- surface reaction Mo(NH₃)(CO)₅(ads) → Mo(CO)₅(ads) + NH₃(ads) on Mo/N-terminated β-Mo₂N(001): harmonic transition-state theory on RPBE//rev-vdW-DF2 (remark: the program warned about an electronic state; only an estimate, as no saddle converged; further bonds break past the saddle) 300 °C reverse rate constant per site at unit coverages, log10(k/s⁻¹) -1.9
- the reaction SiH2I2* → SiH2I* + I* on Ni-terminated δ-Ni2Si(100) (axes b < a < c) precovered with 22.9 Ni per nm², 1.05 nm² cell: harmonic transition-state theory on rev-vdW-DF2 (remark: this method missed its lab check on clean surfaces' barriers; an adsorbed state may be short-lived; the saddle is mainly another motion than the bond's breaking; further bonds break past the saddle) 300 °C reverse rate constant per site at unit coverages, log10(k/s⁻¹) -9.5
- reaction Ru(CH2CHCHCH2)(PhEt)* → Ru(CH2CHCHCH)(PhEt)* + H* on Ru(10-11), PhEt: ethylbenzene: harmonic transition-state theory on r2SCAN+rVV10//rev-vdW-DF2 (remark: the same calculation in rev-vdW-DF2 missed its lab check on barriers) 300 °C reverse rate constant per site at unit coverages, log10(k/s⁻¹) 9.2
- the reaction cyclo[C(CH3)CH2CH2CH2CH]* → cyclo[C(CH3)CH2CH2CHCH]* + H* on Si-terminated ZrSi2(021) (axes c < a < b): harmonic transition-state theory on RPBE//rev-vdW-DF2 300 °C reverse rate constant per site at unit coverages, log10(k/s⁻¹) 0.6, log₁₀ of the surface reaction probability per collision from the gas phase at 300 °C -16.2
- step CH₃OH* + Cl* → CH₃O* + HCl* on Mo(110) with a preadsorbed Cl coverage of 5.3 nm⁻², 1.12 nm² surface supercell: harmonic transition-state theory on RPBE//rev-vdW-DF2 (remark: an adsorbed state may be short-lived; the layer rearranges into a higher form than its reference, and a lower one may exist) 300 °C reverse rate constant per site at unit coverages, log10(k/s⁻¹) 12.2
- dissociation of adsorbed SiH₂Cl₂ into adsorbed SiHCl₂ and adsorbed H on the Si-terminated (011) surface of IrSi (b < a < c setting) precovered with 19.1 Ir per nm², 1.57 nm² surface supercell: harmonic transition-state theory on r2SCAN+rVV10//rev-vdW-DF2 (remark: the same calculation in rev-vdW-DF2 missed its lab check on clean surfaces' barriers; an adsorbed state may be short-lived; the saddle is mainly another motion than the bond's breaking) 300 °C reverse rate constant per site at unit coverages, log10(k/s⁻¹) -6.9
- reaction Ni(CH2CHCH2)(Cp)* → Ni(CH2CHCH)(Cp)* + H* on Ni/Si-terminated NiSi(010) (axes b < a < c): harmonic transition-state theory on rev-vdW-DF2 (remark: this method missed its lab check on barriers; an adsorbate's ring lies on the surface, and has nearly left its metal) 300 °C reverse rate constant per site at unit coverages, log10(k/s⁻¹) 1.0
- step Si₃H₈* + F* → SiH₃SiH₂SiH₂* + HF* on Si-terminated TaSi₂(101̄2) at a pre-existing F coverage of 15.7 per nm², 1.53 nm² surface supercell: harmonic transition-state theory on optB88-vdW//rev-vdW-DF2 (remark: the same calculation in rev-vdW-DF2 missed its lab check on clean surfaces' barriers; the surface itself rearranges; the layer rearranges into a lower form than its reference; the layer has a lower arrangement that the search missed; the barrier may be far too high, as the path may not begin at the reactant's lowest pose; the layer rearranges into a higher form than its reference, and a lower one may exist; the search may have missed a lower arrangement of the layer; may include a further rebuilding of the surface) 300 °C reverse rate constant per site at unit coverages, log10(k/s⁻¹) -4.0